low-cristobalite SiO₂(101) carrying 4.9 single (Q³) SiOH groups per 100 Å², reaction Mg-O-H* + AlMe3 → Mg-O-AlMe2* + CH4 (next cycle's ligand exchange; following O-H* + MgCp2 → O-Mg(C5H5)* + CpH and then O-Mg(C5H5)* + H2O → O-Mg(OH)* + CpH; the grafted Mg is bonded to two O and one OH of the surface), 1.63 nm² cell / r2SCAN+rVV10 (remark: the reference surface relaxed to a lower form; the starting fragment isn't quite the equation's; the surface rearranged as it relaxed; charges from the smooth valence density) / net Bader charge of the reacting O at the TS: -1.50 e / net Bader charge of the reacting H at the TS: 0.43 e / net Bader charge of the reacting Al at the TS: 2.34 e / net Bader charge of the reacting C at the TS: -0.47 e